DFT results

crystal	symmetry	case	theory	result
PtTlPb	F-43m	-	r²SCAN+rVV10	total magnetic moment per atom 0.00 μB per atom
ScNiB4	I4/mmm	-	r²SCAN	shear elastic modulus 119 GPa; Young's modulus 299 GPa
SrLa2O4	Fd-3m	interstitial Ni	the study of a defect (r²SCAN, against HSE06's band edges)	defect formation energy E_f (E_F at midgap, most favorable chemical potentials) 2.05 eV; interstitial incorporation energy of nickel from its elemental phase, with the Fermi level at the centre of the band gap 2.05 eV
ordered In₀.₅Al₀.₅Te	#186	-	HSE	total magnetic moment per atom 0.00 μB per atom
BaIr2P2	I4/mmm	(105) surface	r²SCAN+rVV10	work function Φ 3.11 eV
Cu2CdTiS4	I-4	-	r²SCAN	formation energy -0.85 eV per atom
Hf₅Hg₃N₃	#156	-	r²SCAN	formation energy -1.09 eV per atom
Ca₂La₄CoGe₅	#11	-	r²SCAN	formation energy -0.71 eV per atom
SiSe2	I-42d	-	r²SCAN	K_0 4 GPa
Cu₂B₄O₇	#110	-	r²SCAN+U	K_0 64 GPa
KCuSe₂	#127	-	r²SCAN	total magnetic moment per atom 0.00 μB per atom
HfCuSi	#62	(101) slab	r²SCAN	work function Φ 4.58 eV
In₁₂Ga₁₁Sn₂P₂₃	#25	-	r²SCANh	computed band gap E_g 0.64 eV
MgBeSn₂P₄	#82	-	HSE	computed minimum vertical gap between the valence and conduction bands 1.94 eV; computed E_g (with SOC) 1.84 eV
ordered OsAsTe₀.₅Se₀.₅	#4	(100) slab	r²SCAN+rVV10	E_vac − E_VBM 5.11 eV
Ti₂W₃N₅	#40	-	r²SCAN	total magnetic moment per atom 0.00 μB per atom